First-principles data

## Al1 Ru1 (space group Pm-3m, cubic), Au impurity, rich limits set by the pure elements or spontaneous vacancies, ignoring other compounds
RPBE on r2SCAN geometries results
remark: the same calculation in r2SCAN missed its lab check; this route is in doubt
equilibrium E_a for Ru-vacancy-assisted diffusion from the ground-state site, Ru-rich: 3.69 eV
Q (V_Al mechanism, equilibrium, Ru-rich, from the most stable site): 6.46 eV
Q (V_Ru mechanism, equilibrium, Al-rich, from the most stable site): 2.43 eV
equilibrium E_a for Al-vacancy-assisted diffusion from the ground-state site, Al-rich: 10.26 eV